DFT results

| Formula | Case | Theory | Remark | Outward E_kin of HfF2O after escape (estimate for 19.54 eV recoil) [eV] |
|---|---|---|---|---|
| hydroxylated monoclinic HfO2(-111), with 2.3 terminal OH and 2.3 bridging OH per nm², then modified (OH replaced by F: 4.6 per nm²) | recoil ejection of HfF from the surface, kick along the outward normal to the group HfF as a whole with ligands that it shared with its neighbours, which has 5 Hf-O, 1 Hf-F and 1 F-Hf bonds to the surface and whose Hf lies 1.19 Å below the highest atom, 1.31 nm² cell at 0 K | r2SCAN molecular dynamics | not checked against measurements; may be off, as the trajectory didn't conserve energy well | 0.35 |